Compound  Symmetry  System  Functional  Remark  Result
CdGeTeO6  #149  -  PBEsol  -  computed band gap 1.83 eV
Sc3Al5  #65  -  HSE06  -  bulk modulus 84 GPa
AlNb6Sb  #200  on the lattice of Nb6AlGa  HSE06  -  computed band gap 0.00 eV
SrLaZnNbO6  P1  -  WC  doubtful  hole mass (harmonic mean over directions) 0.758 m_e
C18H10Cl2Sb2  #14  -  LDA  doubtful  hole mass (harmonic mean over directions) 2.545 m_e
Ga3ZnTi2  #65  -1.5% uniaxial strain along [100]  HSE06  -  density of states within about 0.2 eV of the Fermi level 0.308 states/eV per atom
cubic antiperovskite Sr3SiO  -  -  MACE-MPA-0 (machine-learned potential)  -  longitudinal speed of sound in a polycrystal 4.830 km/s; transverse speed of sound in a polycrystal 2.995 km/s; elastic Debye temperature 333.2 K
ZnAu2PdY4  #166  -  HISS+SOC  -  volume 22.7 Å³/atom